1. rutile SnO2, clean (110) surface, ordered monolayer of the amine C18H39N (R-NH2 → RNH2*, R = octadecyl): rev-vdW-DF2 (remark: this kind of calculation missed its lab check; sensitive to the slab's thickness; at one density or more, not every molecule is bonded to the surface) grafting density giving the lowest per-molecule energy (of 2.33, 3.11 and 4.66) 2.33 molecules/nm²
2. bare Ta(110) substrate, ordered monolayer of the phosphonic acid C11H26NO3P (R-PO(OH)2 → RPO3H* + ½ H2, R = 11-aminoundecyl): r2SCAN+rVV10 on rev-vdW-DF2 geometries (remark: this kind of calculation missed its lab check) grafting density giving the lowest per-molecule energy (of 3.72, 4.35 and 5.21) 3.72 molecules/nm²
3. bare Nb(110) substrate, ordered monolayer of the phosphonic acid C8H19O3P (R-PO(OH)2 → RPO3H* + ½ H2, R = octyl): optB88-vdW on rev-vdW-DF2 geometries (remark: this kind of calculation missed its lab check) grafting density giving the lowest per-molecule energy (of 3.72, 4.34 and 5.21) 3.72 molecules/nm²
4. bare Ru(0001), ordered monolayer of the carboxylic acid C12H22O2 (R-COOH → RCOO* + ½ H2, R = undec-10-enyl): BEEF-vdW on rev-vdW-DF2 geometries (remark: this kind of calculation missed its lab check) grafting density giving the lowest per-molecule energy (of 3.97, 4.54 and 5.29) 3.97 molecules/nm²